{"compound": "Zn-doped 3C-SiC (F-43m) with 3.12% of the C sites substituted (1.5×10²¹ cm⁻³)", "system": "neutral dopants in a periodic supercell, undoped r2SCAN lattice parameters, without SOC", "method": "LAK on r²SCAN geometries", "remark": "not checked against measurements; the valence band edge is ill-defined", "calculated mean energy of the second-lowest minority-spin Zn p level in the gap (above the valence band edge) [eV]": 2.11, "calculated bottom of the second-lowest minority-spin Zn p level in the gap (above the valence band edge) [eV]": 2.02, "calculated top of the second-lowest minority-spin Zn p level in the gap (above the valence band edge) [eV]": 2.24, "filling of the second-lowest minority-spin Zn p level in the gap [%]": 1.0, "share on Zn of the second-lowest minority-spin Zn p level in the gap [%]": 28}